Computed values

- YCd2SbO6 in R3, strained +2.25% in shear between [0001] and [11-20]: MGGAC computed band gap 2.83 eV
- lithium iron tin oxide (LiFeSn2O6) in R3: Hartree-Fock (remark: not the ground state) bulk modulus 170 GPa
- TaIr7 intermetallic in Fm-3m: BEEF-vdW formation energy -0.29 eV per atom
- calcium iron silicide (CaFe2Si2) in I4/mmm, ε_[100] = +1%, uniaxial: DFT (r2SCAN) (remark: without LO-TO splitting) highest zone-center phonon 367 cm⁻¹
- SrAlGaB2O7 in R3, -1.5% biaxial strain parallel to (0001): DFT (PBEsol) volume 14.0 Å³ per atom
- Zr4RuPd intermetallic in P4/mmm: hybrid DFT (HSE06) computed band gap 0.00 eV
- AgGaSn in Fmmm: DFT (r2SCAN) volume 21.2 Å³ per atom
- magnesium zinc sulfide (MgZn2S3) in Imm2: PET-OMAD-S (machine-learned potential) volume 20.3 Å³ per atom
- HgSiPH in P3m1: rev-vdW-DF2 elastic constant C13 5.03 GPa, elastic constant C33 20.39 GPa, elastic constant C44 2.76 GPa, Poisson's ratio (Hill average) 0.263
- YBS3 in C2/m, +2.25% (001) biaxial strain, out-of-plane dimension fixed: r²SCAN+D3(BJ)-ATM energy relative to the unstrained cell 10.91 meV/atom, mean in-plane stress, positive in tension 4.132 GPa
- LaAgMgCd4 intermetallic in P4/mmm: WC lowest optical phonon at the zone centre (negative if imaginary) 18.16 cm⁻¹
- ZrSSe in Pmn21: hybrid DFT (HSE06) computed smallest direct gap 1.466 eV
- KBiIn2I5Cl in P1: DFT (PBEsol) bulk modulus 11 GPa
- TiSi5C6 in P3m1: r²SCAN+SOC hole mass (harmonic mean over directions) 0.751 m_e
- HfZrSi2As2 in P4mm: HSE12s computed band gap 0.00 eV
- hafnium niobium titanium carbide (HfNbTi2C4) in P2/m: PET-OMat-S (machine-learned potential) (remark: without LO-TO splitting) highest zone-center phonon 704 cm⁻¹
- chromium molybdenum vanadium nitride (Cr2MoVN4) in P3m1: DFT (PBEsol) elastic constant C33 851.9 GPa, elastic constant C44 246.1 GPa, Poisson's ratio (Hill average) 0.225, longitudinal speed of sound in a polycrystal 9.690 km/s, transverse speed of sound in a polycrystal 5.775 km/s, elastic Debye temperature 931.9 K
- lead cadmium tin sulfide (Pb3CdSnS5) in R3m, ε_[0001] = -1%, uniaxial: hybrid DFT (HSE06) (remark: without LO-TO splitting) highest zone-center phonon 248 cm⁻¹
- magnesium scandium germanide (MgScGe2) in P4/mmm: DFT (r2SCAN) lattice constant a 4.362 Å, lattice constant c 3.876 Å, density 4.831 g/cm³, mean distance to the nearest neighbour 2.917 Å
- Al3P2N in P-4m2: hybrid DFT (HSE06) (remark: doubtful) hole mass (harmonic mean over directions) 0.540 m_e
- rubidium silver indium iodide (Rb2AgInI4) in P2/m: DFT (r2SCAN) formation energy -1.13 eV per atom
- RhPtNiAl3 intermetallic in P3m1: PBEsol+DMFT largest lasting moment of a d shell in the paramagnet 0.109 μB, largest instantaneous moment of a d shell 1.094 μB, mass enhancement of the quasiparticles 1.159
- WIr2Ni intermetallic in P4/mmm: hybrid DFT (HSE06) elastic Debye temperature 382.0 K
- MgAcGeBr in R-3m, under an applied pressure of 1 GPa: r²SCAN+D3(BJ) (remark: without LO-TO splitting) highest zone-center phonon 286 cm⁻¹
- PtAu3 intermetallic in P-6m2: hybrid DFT (HSE06) (remark: doubtful: it includes the strain energy of another functional's geometry) formation energy 0.02 eV per atom
- orthorhombic-II HfO2, ε_[010] = -1%, uniaxial: DFT (r2SCAN) energy relative to the unstrained cell 0.902 meV/atom, uniaxial stress, positive in tension -2.936 GPa
- lutetium niobium oxide (LuNbO4) in Cmcm: hybrid DFT (HSE06) computed smallest direct gap 5.840 eV
- La2Pd2GeAs in P-6m2: HSEsol+SOC volume 22.1 Å³ per atom
- Gd2In2Se5S in Cm: r²SCAN0 magnetic moment 1.40 μB per atom
- yttrium titanium boride (YTiB4) in Immm: vdW-DF-cx density of states within about 0.2 eV of the Fermi level 0.257 states/eV per atom
- Hf3Rh2Pt intermetallic in P4/mmm: SOGGA11 computed band gap 0.00 eV
- MoRuNi2 intermetallic in I-4m2: DFT (PBEsol) (remark: without LO-TO splitting) highest zone-center phonon 234 cm⁻¹